According to r2SCAN+rVV10, the reaction BCl3(g) → BCl2* + Cl* (dissociative adsorption) at neighbouring atoms of two dimers in one row (bare Ge and bare Ge) on otherwise H-covered Si(001)-2×1 (2.36 nm² cell) has a zero-point vibrational energy (ZPVE) correction to the reaction energy of the product relative to the separated reactants of 0.02 eV.
According to r2SCAN+rVV10, the etch step (*Si)3SiF + H2O2(g) → (*Si)2SiF(OH) + *Si(OH) (H2O2 breaking the Si-Si back bond) on Si(111), with one H on each top Si atom (1.15 nm² cell) has a zero-point vibrational energy correction to the reaction energy, separated reactants to product of 0.08 eV.
At the r2SCAN+rVV10 level, the reaction SiH2Cl* + H* → SiH2* + HCl(g) (elimination from an adsorbed fragment; the group's Cl leaves with the other site's H) at two bonded surface atoms (Ge-SiH2Cl and Ge-H) on H-terminated Ge(110) except at the reaction site (cell cross-section 1.36 nm² parallel to the surface) (remark: other bonds change too) shows a zero-point vibrational contribution to the energy of reaction to the separated products of -0.06 eV.
At the r2SCAN+rVV10 level, the reaction F* + H* → HF(g) (recombinative desorption) at an atom of a step's edge and a top atom bonded to it (Si-F and C-H) on stepped 4H-SiC(000-1) surface with bilayer steps, H-terminated except at the reaction site (cell cross-section 2.62 nm² parallel to the surface) shows a zero-point vibrational contribution to the energy of reaction to the separated products of -0.12 eV.